DFT results

Task: estimate the HSE06 result for tetragonal CsMgP (space group P4/nmm, #129).
Answer: formation energy -0.70 eV/atom

Experimentally, NaBF4 (Cmcm) has a formation enthalpy of -1844.7 kJ/mol (298 K).
Q: What does r2SCAN give for orthorhombic NaBF₄ (sodium fluoborate) (space group Pmn2₁, #31)?
A: The formation energy is -3.17 eV/atom.